When a surface Si atom (bonded to 3 Si, and to C of the adsorbate; 1.5 Å below the adsorbate-free surface's top heavy atom) beside reacted AlMe3 (split into C2H7AlO (with OH from the slab, on O) and CH3 (on Si)) on Si(100)-(2×1), with one OH and one H on each dimer, and every OH on the same side of the row (coverage 0.85 per nm²) is calculated with HSE06 ΔSCF on r²SCAN+rVV10 geometries (remark: its lab check passed, but had no case like this; other products may be lower), the binding energy Eb of the silicon 2p3/2 level with respect to the vacuum level of the surface without adsorbates (calibrated to one measured line) is 103.97 eV and the Si 2p3/2 core-level shift with respect to the substrate line is 0.29 eV.
We ran HSE06 ΔSCF on r²SCAN+rVV10 geometries on a Si atom (in H7HfIN3Si; bonded to 2 H, N and I) of the adsorbed product of the step Hf-N-H* + SiH2I2 → Hf-N-SiH2I* + HI (earlier: HfCl4 binds at N-H and loses Cl as HCl, then NH3 replaces the grafted group's Cl with NH2, releasing HCl (three times)) on β-Si3N4(0001) surface with 6.0 NH2 and 6.0 NH groups per nm² (adsorbed at an areal density of 0.67/nm²) (remark: its lab check passed, but had no case like this; the product may have lower forms) and found that its binding energy Eb of the silicon 2p3/2 level with respect to the vacuum level of the surface without adsorbates (calibrated to one measured line) is 105.06 eV and its Si 2p3/2 core-level shift with respect to the substrate line is 0.38 eV.
We ran HSE06 ΔSCF on r²SCAN+rVV10 geometries on a surface Si atom (bonded to 3 O, and to F of the adsorbate; 1.2 Å below the adsorbate-free surface's top heavy atom) beside reacted F2 (split into 2 × F (on Si)) on dehydrated amorphous SiO2 with strained, exposed Si sites and 1.4 free OH/nm² (adsorbed at an areal density of 0.69/nm²) (remark: its lab check passed, but had no case like this; one small patch, and a learned potential made the glass; the surface is metastable, as it has a lower form; other products may be lower) and found that its binding energy Eb of the silicon 2p3/2 level with respect to the vacuum level of the surface without adsorbates (calibrated to one measured line) is 109.31 eV and its Si 2p3/2 core-level shift with respect to the substrate line is 0.46 eV.
We ran RPBE ΔSCF on r²SCAN+rVV10 geometries on a surface Si atom (bonded to 3 Co and 2 Si, and to Al of the adsorbate; level with the adsorbate-free surface's top heavy atom; one of 3 alike) beside reacted AlEt3 (split into C2H5Al (on Co and Si) and 2 × C2H5 (on Si)) on clean CoSi2(111) surface with Si–Co–Si trilayer termination (adsorbed at an areal density of 0.91/nm²) (remark: its lab check passed, but had no case like this; other products may be lower) and found that its Si 2p3/2 core-level binding energy (CLBE, Fermi-level reference, aligned to one measured peak) is 98.82 eV and its Si 2p3/2 core-level shift with respect to the substrate line is -0.68 eV.